Calculated properties

* reaction Ir(MeCp)(cod)* + O* → Ir(cyclo[CH2CH2CHCHCH2CHCHCH])(MeCp)* + OH* on Ir(100), cod: 1,5-cyclooctadiene: rev-vdW-DF2 (remark: this method missed its lab check) ΔE‡ from the separately adsorbed reactants 1.03 eV
* reaction Rh(cod)(Cp)* + O* → Rh(cyclo[CCHCHCHCH])(cod)* + OH* on Rh(100), cod: 1,5-cyclooctadiene: optB88-vdW//rev-vdW-DF2 (remark: the same calculation in rev-vdW-DF2 missed its lab check) ΔE‡ from the separately adsorbed reactants 0.87 eV
* reaction MoO2(acac)2* + H* → MoO2(acac)* + Hacac* on Mo(321), Hacac: acetylacetone (enol), acac: acetylacetonate: RPBE//rev-vdW-DF2 (remark: a lower path, on which other bonds change too, may exist; the barrier may be far too high, as the path may not begin at the reactant's lowest pose; only an estimate, as no saddle converged) ΔE‡ from the separately adsorbed reactants 1.56 eV